formula	space group	system	method	remark	result	experiment
trigonal AlInGaB3N3P3	P3, no. 143	-	PBE+D3(BJ)	-	reciprocal of the direction-averaged inverse hole effective mass 0.424 m0	-
wurtzite InN	P63mc	(10-10) surface, 6.1 Å film	PBE	-	EA 4.4 eV	InN (P63mc): electron affinity 5.8 eV
tetragonal TaAs (100) surface	I41md, no. 109	5.1 Å slab	PBE	-	work function Φ 4.6 eV	-
CuAu-ordered AlGaN2	P-4m2	-	PBE	-	unit-cell edge length a 3.168 angstrom; lattice parameter c 4.462 angstrom	-
RbAlHf2S4O2	Cmmm	-	SevenNet-l3i5+D3(BJ) (machine-learned potential)	-	atomic volume 20 Å³ per atom	-
GaAlNAs	R3m	-	PBE	-	E_form -0.3 eV per atom	-
orthorhombic MgZnO2 (100) surface	Cmmm, no. 65	11.6 Å slab	PBEsol	-	work function Φ 6.0 eV	-
fcc Ir	Fm-3m	(001) surface, 5.8 Å film	WC	doubtful: it includes the strain energy of another functional's geometry	specific surface energy 3.2 J/m2	-